Calculations on tetragonal MnCoS<sub>2</sub> (space group P-4m2) with LDA yield a density of states within about 0.2 eV of the Fermi energy of 0.667 states/eV per atom and an average Fermi velocity of 2.252 10⁵ m/s. With PBEsol, we obtain for the (100) facet of tetragonal LaNiCuSi<sub>2</sub> (space group P4/nmm) (8.2 Å film) a density of states within about 0.2 eV of the Fermi energy of 0.632 states/eV per atom. With r2SCAN, we obtain for the (110) surface of GaGe2Bi (space group I-42d) (6.4 Å film) (remark: doubtful) a density of states within about 0.2 eV of the Fermi energy of 0.315 states/eV per atom. With BLYP, we obtain for the (110) surface of MgSc2Ir (space group Fm-3m) (11.7 Å film) a density of states within about 0.2 eV of the Fermi energy of 0.944 states/eV per atom. Calculations on the (11-20) facet of rhombohedral Y<sub>4</sub>PdCu<sub>2</sub>Zn (space group R-3m) (12.2 Å film) with HSE06 yield a density of states within about 0.2 eV of the Fermi energy of 0.606 states/eV per atom. Calculations on tetragonal ScRhCoSi<sub>2</sub> (space group I-4m2) with r2SCAN-L yield a density of states within about 0.2 eV of the Fermi energy of 0.473 states/eV per atom. Calculations on the (100) facet of tetragonal Sc<sub>4</sub>SbTe<sub>3</sub> (space group I4/mmm) (14.5 Å film) with HISS yield a density of states within about 0.2 eV of the Fermi energy of 0.475 states/eV per atom. Calculations on a (101) film of TaCu (about 10 Å thick ({221} on the underlying cubic axes), with Ag for the outermost Cu) with HSE06 yield a density of states within about 0.2 eV of the Fermi energy of 0.602 states/eV per atom.